[r²SCAN] Sc3CuO [Pm-3m]: C11 = 214 GPa, C12 = 59.9 GPa, C44 = 72.5 GPa
[r2SCAN+U] rhombohedral BaNi2P2O8 [R-3]: C11 = 216 GPa, C12 = 76.4 GPa, C13 = 45.4 GPa, C33 = 79.0 GPa, C44 = 49.8 GPa, C14 = -7.5 GPa
[r2SCAN+rVV10] tetragonal Ga3Ag3SiSe8 [P-4]: C16 = 0.6 GPa
[r²SCAN] monoclinic Sn4Ir2Sr3 [C2/m]: C46 = 0.1 GPa
[r²SCAN] InGa7As8 [F-43m]: C11 = 111 GPa, C12 = 49.2 GPa, C44 = 55.8 GPa
[r2SCAN+rVV10] monoclinic Sb2S3 [P21/c]: C46 = 0.7 GPa
[r²SCAN] Sr3Pd4Sn2 [C2/m]: C11 = 78.0 GPa, C12 = 39.0 GPa, C13 = 40.6 GPa, C22 = 118 GPa, C23 = 60.4 GPa, C33 = 101 GPa
[r2SCAN+U] tetragonal Ti2MgO4 [I41/a]: C11 = 293 GPa, C12 = 90.6 GPa, C13 = 123 GPa, C33 = 216 GPa, C44 = 67.0 GPa, C66 = 49.8 GPa